Simulation summary

Crystal  Symmetry  Method  Formation energy [eV/atom]  experimental value
Ir4GaAl2  I4/mmm  r2SCAN  -0.6  -
NbBe12  Fm-3c  r2SCAN  -0.1  NbBe12 (I4/mmm): formation enthalpy -29.8 kcal/mol (298 K)